Computed values

HBr on P-dimer-terminated InP(100)-(2×2) with an H coverage of one per dimer, coverage 0.72 × 10¹⁴ cm⁻², molecular state; HSE06-D3//r²SCAN+rVV10 (remark: not checked against measurements; at best metastable, as a reacted form is lower in r2SCAN+rVV10); ΔE_ads (negative means binding): -0.53 eV
GaEt3 adsorbed on bare hexagonal La2O3(0001), coverage 0.83 × 10¹⁴ cm⁻², molecular state; HSE06-D3//r²SCAN+rVV10 (remark: not checked against measurements); ΔE_ads (negative means binding): -2.12 eV
RuO4 adsorbed on Ru/Si-terminated CsCl-type RuSi(110) precovered with 12.3 H per nm², 0.97 nm² cell; rev-vdW-DF2 (remark: this method missed its lab check on clean surfaces; the surface itself rearranges; the layer rearranges into a higher form than its reference, and a lower one may exist; an adsorbed state may be short-lived); binding energy to the surface (negative if bound): -4.45 eV; adsorption energy difference from the bare surface (positive if weaker): 0.29 eV
N2H4 adsorbed on (111)-oriented iridium after prior adsorption of 1.9 C₅H₅ groups per nm², slab cell with a surface area of 1.61 nm²; r²SCAN+rVV10//rev-vdW-DF2 (remark: the same calculation in rev-vdW-DF2 missed its lab check on clean surfaces; the layer has a lower arrangement that the search missed); binding energy to the surface (negative if bound): -1.60 eV